DFT results

Q: What does PET-OMat-S (machine-learned potential) give for rocksalt baria (+1% biaxial strain in the (001) plane)?
A: The energy relative to the unstrained cell is 1.693 meV/atom and the mean in-plane stress, positive in tension is 1.190 GPa.

Q: What does HSE06+D3 give for ICl3 (iodine(III) chloride) in P-1 (at 2 GPa)?
A: The calculated smallest direct gap is 2.736 eV.

Q: What does SevenNet-l3i5 (machine-learned potential) give for SnPbZnMgS4 in P2/m?
A: The formation energy is -0.7 eV per atom.

Q: What does r2SCAN meta-GGA give for PbGe3 (lead germanide) in I-42d (remark: without LO-TO splitting)?
A: The highest zone-center phonon frequency is 264 cm⁻¹.

Q: What does PET-OMAD-S (machine-learned potential) give for CaMg2NBi in P4/mmm?
A: The formation energy is -0.8 eV per atom.

Task: estimate the HSE06 hybrid DFT result for CaTaIr2Al intermetallic in I-4m2 (remark: without LO-TO splitting).
Answer: highest zone-center phonon frequency 331 cm⁻¹

Q: What does PET-MAD-S 1.6 (machine-learned potential) give for W3GeSi2 in P4/mmm?
A: The shear modulus (Hill average) is 79.56 GPa, the Young's modulus (Hill average) is 214.2 GPa, the elastic constant C11 is 279.9 GPa, the elastic constant C12 is 195.3 GPa, the elastic constant C13 is 214.5 GPa and the elastic constant C33 is 279.3 GPa.

Task: estimate the Hartree-Fock result for LiScNiSi (lithium scandium nickel silicide) in F-43m (remark: without LO-TO splitting).
Answer: highest zone-center phonon frequency 436 cm⁻¹

Q: What does non-SCC DFTB (tight binding) give for pyrite-type silicon(IV) oxide (at 1.5 GPa)?
A: The lowest optical phonon at the zone centre (negative if imaginary) is 373.1 cm⁻¹.

Q: What does DFT-LDA give for rhombohedral elemental bismuth (+1.5% uniaxial strain along [1-100]) (remark: without LO-TO splitting)?
A: The highest zone-center phonon frequency is 96 cm⁻¹.
Experiment gives unstrained Bi (rhombohedral, R-3m) a highest zone-centre phonon of 90 cm⁻¹ (single crystal, 300 K, Raman scattering).

Q: What does HISS give for Al2Ga3BAs6 in P3m1?
A: The volume is 21 Å³ per atom.

Task: estimate the revTPSS result for MgRuO4 in Pnc2 (remark: doubtful: it includes the strain energy of another functional's geometry).
Answer: formation energy -1.4 eV per atom

Q: What does DFT (PBEsol) give for Ba2IrCu intermetallic in R3m (at 2 GPa)?
A: The volume is 31 Å³ per atom.

Q: What does r2SCAN meta-GGA give for BaAu2Si2 (barium gold silicide) in Fmmm?
A: The density of states within about 0.4 eV of the Fermi level is 0.361 states/eV per atom and the highest zone-centre vibration of the computed cell is 296.2 cm⁻¹.

Q: What does HSE06 hybrid DFT give for SnSi2Ge in Imm2?
A: The formation energy is 0.1 eV per atom.

Q: What does r2SCAN meta-GGA give for Al2GaInSrBa in Imm2?
A: The mean distance from In to its 4 nearest neighbours is 2.900 Å.

Task: estimate the HISS result for Co2HfSi2 (cobalt hafnium silicide) in I4/mmm (-2% biaxial strain in the (110) plane) (remark: without LO-TO splitting).
Answer: highest zone-center phonon frequency 581 cm⁻¹

Task: estimate the HSE06 hybrid DFT result for Ti3InB4 (titanium indium boride) in Pmmm (on the lattice of Sc3InB4).
Answer: calculated band gap 0.0 eV

Q: What does r²SCAN+D4 give for ZnIn2O4 (zinc indate) in Imma (on the lattice of ZnGa2O4)?
A: The calculated band gap is 1.6 eV.

Q: What does DFT (PBEsol) give for LiNa2PO4 in I-42m?
A: The elastic Debye temperature is 425.2 K.

Q: What does DFT (PBEsol) give for Hf3TiCN3 in Pm-3m?
A: The Poisson's ratio (Hill average) is 0.225, the longitudinal speed of sound in a polycrystal is 6.633 km/s, the transverse speed of sound in a polycrystal is 3.952 km/s and the elastic Debye temperature is 582.3 K.

Q: What does optB88-vdW give for Zn4MgSSe4 in I-4m2 (+1% uniaxial strain along [001])?
A: The energy relative to the unstrained cell is 0.387 meV/atom and the uniaxial stress, positive in tension is 0.434 GPa.

Task: estimate the DFT-LDA result for RbTlS (rubidium thallium sulfide) in R3m.
Answer: calculated band gap 1.4 eV

Q: What does DFT (PBEsol) give for CdNaPS4 in I-4?
A: The lowest optical phonon at the zone centre (negative if imaginary) is 30.04 cm⁻¹, the mean electronic relative permittivity is 4.364, the long-wavelength refractive index (mean over directions) is 2.089 and the birefringence (extraordinary less ordinary index) is -0.008.